The metal atom (of those within 4 Å) whose 1s level changes most at an O vacancy (charge +2) in amorphous InGaZnO4 of low density (5.24 g/cm³) was studied in LAK ΔSCF on r2SCAN geometries (remark: not checked against measurements; a learned potential made the glass; some sites aren't minima in HSE06; some sites include a lasting rearrangement of the glass), where its 1-sigma scatter of the In 3d core-electron binding energy shift (ΔCEBE) across 5 sites where the atom concerned is indium equals 0.36 eV.
A metal with a share of the trapped electrons at interstitial H (charge -1; with two electrons trapped on metals) in non-crystalline In–Ga–Zn oxide with [In]:[Ga]:[Zn] = 2:1:2 was studied in HSE06 ΔSCF on r2SCAN geometries (remark: not checked against measurements; a learned potential made the glass; most sites may ionize in a larger cell; some sites aren't minima in HSE06; most sites include a lasting rearrangement of the glass; most sites are probably less stable than at charge +1), where its 1-sigma scatter of the In 3d core-electron binding energy shift (ΔCEBE) across 19 sites where the atom concerned is indium equals 0.27 eV.